According to DSH, orthorhombic Cu2CdSiS2Se2 in #42 (2 GPa) has a calculated smallest direct gap of 2.456 eV.
At the sX-LDA level, Al2ZrO5 in Cmcm (+1% biaxial strain in the (001) plane) shows a calculated smallest direct gap of 6.441 eV.